formula, symmetry, system, theory, energy of cleavage [J/m2]
C, R3̄m, "two-dimensional crystal, 4 monolayers", LDA, 0.17
As₂Se₃, C2/m, "two-dimensional crystal, 1L", PET-OMAD-S+D3(BJ) (machine-learned potential), 0.81